Computed values

According to r²SCAN+U, Ag<sub>2</sub>Ni<sub>3</sub>(HPO<sub>4</sub>)(PO<sub>4</sub>)<sub>2</sub> (space group Ima2) has a principal component of the electric field gradient at the hydrogen site of 2.60 ×10²¹ V/m², an asymmetry parameter of the electric field gradient at H of 0.24, an absolute value of eQV_zz/h at the hydrogen nucleus of 0.180 MHz and a highest NQR transition frequency for H of 0.145 MHz.